GW (G0W0@HSE06) gives copper mercury tin sulfide (Cu2HgSnS4) [I-42m, no. 121] (external pressure of 6 GPa) a threshold energy for strong absorption (10 per micrometer) of 1.894 eV, an optical reflectance for 589 nm light of 30.11 %, a refractive index at a wavelength of 589 nm of 3.281, an imaginary refractive index (589 nm) of 0.673, a refractive index at a wavelength of 193 nm of 2.248 and an imaginary refractive index (193 nm) of 1.676.
DFT-r2SCAN predicts that SnZnAg2STe3 [Cm, no. 8] (remark: doubtful: so small a gap may close between the k-points) has a threshold energy for strong absorption (10 per micrometer) of 1.486 eV, an optical reflectance for 589 nm light of 26.54 %, a refractive index at a wavelength of 589 nm of 2.951, an imaginary refractive index (589 nm) of 0.676, a refractive index at a wavelength of 193 nm of 1.673 and an imaginary refractive index (193 nm) of 2.046.
LAK gives Ga2ZnS2TeSe [P1, no. 1] a threshold energy for strong absorption (10 per micrometer) of 3.084 eV, an optical reflectance for 589 nm light of 21.96 %, a refractive index at a wavelength of 589 nm of 2.764, an imaginary refractive index (589 nm) of 0.000, a refractive index at a wavelength of 193 nm of 2.347 and an imaginary refractive index (193 nm) of 2.035.
DFT-r2SCAN predicts that SnSeO5 [C2/c, no. 15] (external pressure of 6 GPa) has a threshold energy for strong absorption (10 per micrometer) of 4.310 eV, an optical reflectance for 589 nm light of 10.22 %, a refractive index at a wavelength of 589 nm of 1.940, an imaginary refractive index (589 nm) of 0.000, a refractive index at a wavelength of 193 nm of 2.084 and an imaginary refractive index (193 nm) of 0.485.
rev-vdW-DF2 predicts that manganese zirconium oxide (MnZr3O8) [R-3m, no. 166] has a threshold energy for strong absorption (10 per micrometer) of 2.307 eV, an optical reflectance for 589 nm light of 28.53 %, a refractive index at a wavelength of 589 nm of 3.277, an imaginary refractive index (589 nm) of 0.222, a refractive index at a wavelength of 193 nm of 2.370 and an imaginary refractive index (193 nm) of 1.387.
DFT-HSE06 predicts that BiCd2SbO6 [R-3, no. 148] has a threshold energy for strong absorption (10 per micrometer) of 3.908 eV, an optical reflectance for 589 nm light of 14.13 %, a refractive index at a wavelength of 589 nm of 2.205, an imaginary refractive index (589 nm) of 0.000, a refractive index at a wavelength of 193 nm of 2.123 and an imaginary refractive index (193 nm) of 1.005.
DFT-HSE06 gives cadmium hafnium nitride (CdHfN2) [I4_1/amd, no. 141] (fixed ZnHfN2 cell) a threshold energy for strong absorption (10 per micrometer) of 4.157 eV, an optical reflectance for 589 nm light of 22.96 %, a refractive index at a wavelength of 589 nm of 2.840, an imaginary refractive index (589 nm) of 0.000, a refractive index at a wavelength of 193 nm of 2.301 and an imaginary refractive index (193 nm) of 1.710.
DFT-r2SCAN gives potassium lithium scandium bromide (K2LiScBr6) [P4/mcc, no. 124] a threshold energy for strong absorption (10 per micrometer) of 3.264 eV, an optical reflectance for 589 nm light of 10.95 %, a refractive index at a wavelength of 589 nm of 1.989, an imaginary refractive index (589 nm) of 0.000, a refractive index at a wavelength of 193 nm of 2.183 and an imaginary refractive index (193 nm) of 0.540.
DFT-r2SCAN predicts that Cd3HgS4 [Amm2] (+1.5% biaxial strain in the (010) plane, other dimensions held) has a threshold energy for strong absorption (10 per micrometer) of 2.490 eV, an optical reflectance for 589 nm light of 20.07 %, a refractive index at a wavelength of 589 nm of 2.581, an imaginary refractive index (589 nm) of 0.304, a refractive index at a wavelength of 193 nm of 2.143 and an imaginary refractive index (193 nm) of 1.127.
DFT-HSE06 predicts that SrGe3Te4 [Pm, no. 6] (fixed BaGe3Te4 cell) has a threshold energy for strong absorption (10 per micrometer) of 1.456 eV, an optical reflectance for 589 nm light of 41.11 %, a refractive index at a wavelength of 589 nm of 3.977, an imaginary refractive index (589 nm) of 1.498, a refractive index at a wavelength of 193 nm of 1.296 and an imaginary refractive index (193 nm) of 2.092.
DFT-HSE06 gives cadmium tin beryllium telluride (CdSnBe2Te4) [C2, no. 5] (remark: doubtful: the result may have an error that comes from the set-up or the analysis) a threshold energy for strong absorption (10 per micrometer) of 1.787 eV.
DFT-PBEsol predicts that SiC2N4 [Pn-3m] (+2.4% biaxial strain in the (111) plane) has a threshold energy for strong absorption (10 per micrometer) of 4.312 eV, an optical reflectance for 589 nm light of 8.164 %, a refractive index at a wavelength of 589 nm of 1.800, an imaginary refractive index (589 nm) of 0.000, a refractive index at a wavelength of 193 nm of 1.212 and an imaginary refractive index (193 nm) of 1.181.
DFT-PBEsol predicts that Cd8S6TeSe [Pm, no. 6] (fixed Hg8S6TeSe cell) has a threshold energy for strong absorption (10 per micrometer) of 2.554 eV, an optical reflectance for 589 nm light of 22.55 %, a refractive index at a wavelength of 589 nm of 2.779, an imaginary refractive index (589 nm) of 0.269, a refractive index at a wavelength of 193 nm of 2.135 and an imaginary refractive index (193 nm) of 1.875.
DFT-HSE06 predicts that InYCO [P6_3mc, no. 186] has a threshold energy for strong absorption (10 per micrometer) of 3.491 eV, an optical reflectance for 589 nm light of 23.57 %, a refractive index at a wavelength of 589 nm of 2.885, an imaginary refractive index (589 nm) of 0.081, a refractive index at a wavelength of 193 nm of 2.309 and an imaginary refractive index (193 nm) of 1.463.
evGW0@r²SCAN gives SbN9 [R-3, no. 148] a threshold energy for strong absorption (10 per micrometer) of 5.947 eV, an optical reflectance for 589 nm light of 11.07 %, a refractive index at a wavelength of 589 nm of 1.997, an imaginary refractive index (589 nm) of 0.000, a refractive index at a wavelength of 193 nm of 3.482 and an imaginary refractive index (193 nm) of 0.622.
Experimentally, unstrained ZnCu2GeS4 (phase not stated) has a refractive index of 2.65 (at 886 nm, at photon energy 1.4 eV). N12 gives stannite-type ZnCu2GeS4 (uniaxial strain ε = +3% along [001]) a threshold energy for strong absorption (10 per micrometer) of 1.965 eV, an optical reflectance for 589 nm light of 26.68 %, a refractive index at a wavelength of 589 nm of 3.022, an imaginary refractive index (589 nm) of 0.557, a refractive index at a wavelength of 193 nm of 2.590 and an imaginary refractive index (193 nm) of 1.659.
HSE12 gives indium tin oxide (InSnO3) [P-31m, no. 162] a threshold energy for strong absorption (10 per micrometer) of 3.958 eV, an optical reflectance for 589 nm light of 10.75 %, a refractive index at a wavelength of 589 nm of 1.976, an imaginary refractive index (589 nm) of 0.000, a refractive index at a wavelength of 193 nm of 1.907 and an imaginary refractive index (193 nm) of 0.976.
DFT-PBEsol predicts that BaCdNH [P63mc] has a threshold energy for strong absorption (10 per micrometer) of 2.390 eV, an optical reflectance for 589 nm light of 29.46 %, a refractive index at a wavelength of 589 nm of 3.348, an imaginary refractive index (589 nm) of 0.283 and an imaginary refractive index (193 nm) of 1.416.
B3PW91 predicts that BiInSi2O7 [C2, no. 5] has a threshold energy for strong absorption (10 per micrometer) of 5.823 eV, an optical reflectance for 589 nm light of 8.898 %, a refractive index at a wavelength of 589 nm of 1.850, an imaginary refractive index (589 nm) of 0.000, a refractive index at a wavelength of 193 nm of 2.276 and an imaginary refractive index (193 nm) of 0.439.
HSE06+D3(BJ) gives MoW2S2Se2Te2 [P3m1, no. 156] (-3% (0001) biaxial strain) a threshold energy for strong absorption (10 per micrometer) of 1.288 eV, an optical reflectance for 589 nm light of 36.54 %, a refractive index at a wavelength of 589 nm of 4.004, an imaginary refractive index (589 nm) of 0.445, a refractive index at a wavelength of 193 nm of 2.085 and an imaginary refractive index (193 nm) of 2.372.
TASK predicts that Al4B2N2As3P [P1, no. 1] has a threshold energy for strong absorption (10 per micrometer) of 3.229 eV, an optical reflectance for 589 nm light of 24.45 %, a refractive index at a wavelength of 589 nm of 2.956, an imaginary refractive index (589 nm) of 0.042, a refractive index at a wavelength of 193 nm of 2.781 and an imaginary refractive index (193 nm) of 2.311.
optPBE-vdW gives Sn4HfS4Se6 [P3m1, no. 156] (+2% (0001) biaxial strain) a threshold energy for strong absorption (10 per micrometer) of 1.583 eV, an optical reflectance for 589 nm light of 35.10 %, a refractive index at a wavelength of 589 nm of 3.621, an imaginary refractive index (589 nm) of 0.982, a refractive index at a wavelength of 193 nm of 1.260 and an imaginary refractive index (193 nm) of 2.296.
DFT-HSE06 predicts that lead bismuth niobium oxide (Pb2BiNbO6) [C2/m, no. 12] has a threshold energy for strong absorption (10 per micrometer) of 3.814 eV, an optical reflectance for 589 nm light of 18.83 %, a refractive index at a wavelength of 589 nm of 2.533, an imaginary refractive index (589 nm) of 0.000, a refractive index at a wavelength of 193 nm of 2.311 and an imaginary refractive index (193 nm) of 1.648.
DFT-HSE06 predicts that Ba2GeS3 [C2/c] has a threshold energy for strong absorption (10 per micrometer) of 3.513 eV, an optical reflectance for 589 nm light of 19.60 %, a refractive index at a wavelength of 589 nm of 2.589, an imaginary refractive index (589 nm) of 0.000 and an imaginary refractive index (193 nm) of 1.270.